β-ZrF4(100) with one added ZrF4 unit, reaction Zr* + 4 F* + 4 Ga(NMe2)3(g) → Zr(NMe2)4(g) + 4 GaF(NMe2)2(g) at the added Zr atom (originally bonded to 6 F), 1.54 nm² cell by ωB97M-V//r2SCAN+rVV10 (remark: r2SCAN+rVV10 missed its lab check on which materials etch) -> energy change of the overall reaction per etched atom 4.18 eV
a 5-atom Ni cluster on hydroxylated monoclinic HfO2(-111), with 2.3 terminal OH and 2.3 bridging OH per nm², lowest form found, unreacted with the surface by rev-vdW-DF2 (remark: the same calculation in r2SCAN+rVV10 missed its lab check; the program warned about an electronic state) -> cohesive energy per atom of the adsorbed cluster, including its bonding to the surface, vs. free atoms (positive = bound) 3.26 eV
rhodium monosilicide (RhSi) (Pnma), free-standing [001] NW (diameter 0.84 nm), 26 atoms per unit cell, composition Rh13Si13, T = 300 K, transport along the wire axis by RPBE on rescaled r2SCAN geometries (remark: not checked against measurements; partly reconstructed from the ideal cut) -> ballistic conductance G with a rigid -0.2 eV shift of the Fermi level 2.54 G₀, ballistic conductance G with a rigid -0.1 eV shift of the Fermi level 2.87 G₀, ballistic conductance G with a rigid +0.1 eV shift of the Fermi level 2.00 G₀, ballistic conductance G with a rigid +0.2 eV shift of the Fermi level 1.21 G₀
W (Im-3m), ordered alloy with As on 1 of 16 W sites, neutral W15As cell of symmetry Pm-3m, in tension along [100], other stresses relaxed by DFT-PBEsol -> true stress σ at a tensile strain of 1% 3.32 GPa, true stress σ at a tensile strain of 2.5% 7.88 GPa, true stress σ at a tensile strain of 5% 14.1 GPa, true stress σ at a tensile strain of 7.5% 18.9 GPa, true stress σ at a tensile strain of 10% 22.1 GPa, true stress σ at a tensile strain of 12.5% 23.7 GPa